Computed values

AgYS₂ in R3̄m, rhombohedral by r2SCAN, harmonic → r2SCAN wavenumber of the lowest Γ-point optical phonon (negative when imaginary) 40 cm⁻¹, max. phonon frequency at q = 0 (r2SCAN, without NAC) 277 cm⁻¹, lowest r2SCAN phonon frequency at zone-boundary points q = G/2 (negative if imaginary) 20 cm⁻¹, wavenumber of the largest imaginary mode at the r²SCAN level (written as negative, 0 if absent) 0 cm⁻¹, maximum phonon energy ħω_max (r²SCAN) 309 cm⁻¹, ⟨ωph⟩ (r2SCAN) 152 cm⁻¹
TiZrBa₂O₆ in Fm3̄m, cubic by r2SCAN+rVV10 → D_calc 6.21 g/cm^3, energy above the convex hull of competing phases -2 meV atom⁻¹, energy of cohesion 6.82 eV per atom